Simulation summary

compound  system  functional  remark  result
a-InGaZnO4 model prepared by cooling at 270 K/ps  O atom (bonded to 1 In, 1 Ga and 1 Zn; 3.82 Å from the defect) at an O vacancy (charge +2; the missing O was bonded to 1 In, 1 Ga and 2 Zn; nearest metals In at 2.2 Å, Ga at 2.4 Å, Zn at 2.4 Å, Zn at 2.5 Å and In at 3.6 Å)  LAK on r2SCAN geometries  such values missed their lab check; a learned potential made the glass; the sign means little, as η is near 1  ¹⁷O quadrupolar coupling constant C_Q -4.26 MHz
amorphous oxide with a metal composition of In:Ga:Zn = 1:3:2  O atom (bonded to 2 Ga and 1 Zn; 3.17 Å from the defect) at interstitial H (charge -1; as H on metal; nearest metals In at 1.8 Å, Zn at 2.2 Å, Zn at 2.9 Å, Zn at 2.9 Å and Ga at 3.1 Å)  HSE06 on r2SCAN geometries  such values missed their lab check; a learned potential made the glass; usually not the lowest form at this charge; includes a lasting rearrangement of the glass  ¹⁷O quadrupolar coupling constant C_Q 4.67 MHz
amorphous oxide with a metal composition of In:Ga:Zn = 3:1:2  O atom (bonded to 3 In and 1 Zn at 1.92 to 2.40 Å), pristine structure from quench run 1  r2SCAN with semicore states  such values missed their lab check; a learned potential made the glass  ¹⁷O quadrupolar coupling constant C_Q -2.51 MHz
amorphous In-Ga oxide (In:Ga = 1:2)  O atom (neighbours Ga at 2.02 Å (which has 5 O), In at 2.07 Å (5 O), In at 2.11 Å (5 O), Ga at 2.20 Å (5 O); 2.73 Å from the defect) at an O vacancy (charge 0; the missing O was bonded to 2 In and 2 Ga; nearest metals Ga at 1.5 Å, In at 1.9 Å, In at 2.3 Å, Ga at 2.5 Å and Ga at 3.4 Å)  r2SCAN  such values missed their lab check; a learned potential made the glass  ¹⁷O quadrupolar coupling constant C_Q 2.71 MHz; electric field gradient asymmetry parameter 0.49